Calculated properties

Task: estimate the optB88-vdW//rev-vdW-DF2 result for the TiSi2(111) surface reaction Si3H8* → SiH3SiHSiH3* + H* (C54 structure, Si-terminated slab, 8.8 at./nm² of preadsorbed Br) (supercell area of 1.36 nm²) (remark: the same calculation in rev-vdW-DF2 missed its lab check on clean surfaces' barriers; the layer has a lower arrangement that the search missed; the surface itself rearranges; counts from the reactant's rearranged layer; the top may be too high, as its layer is in a higher form than the reactant's; the search may have missed a lower arrangement of the layer; may include a further rebuilding of the surface; the layer is metastable).
Answer: energy of the activated complex relative to the reactant in the gas phase 1.69 eV

Task: estimate the DFT (PBEsol) result for rutile TiO2 codoped with 3 Sb_Ti and 1 Li_Ti per 16 f.u. (lowest in energy of the arrangements tried, relaxed to σ_ij = 0, C2 space group, indexed on the ideal rutile cell with a ≤ b) (remark: the same calculation in r2SCAN+rVV10 missed its lab check; the rutile cell can't hold a distortion that may lower it; its symmetry isn't settled; undoped rutile TiO2 comes out much too soft).
Answer: frequency of the soft mode polarized along a -15 cm⁻¹, soft-mode frequency (E ∥ b) -15 cm⁻¹, soft-mode frequency (E ∥ c) 87 cm⁻¹, fractional soft-mode contribution to ε_ion along a 0.95, soft-mode share of the b-axis lattice permittivity 0.96 and fraction of the c-axis ionic permittivity due to the soft mode 0.22